formula, space group, case, theory, remark, defect formation energy relative to the lowest-energy C site at the Ti-rich limit where a native defect becomes spontaneous [eV], defect formation energy relative to the lowest-energy C site at the Si-rich limit where a native defect becomes spontaneous [eV], "formation energy relative to the most stable C site, at the midpoint of the chemical potential range [eV]"
TiSi2 (titanium disilicide), Fddd, "C interstitial complexed with a Ti vacancy defect, in a hole beside the vacant site, with a the shortest axis and c the longest", RPBE, not checked against measurements, 3.27, 0.00, 1.59